Calculated properties

compound; symmetry; functional; remark; energy of mixing from Nb2Co3Al and Nb2Ni3Al in the P63/mmc structure [meV/atom]
Nb4Co3Ni3Al2; Pm; DFT-r2SCAN; doubtful: the cell and its end members may not have kept one structure; -8.763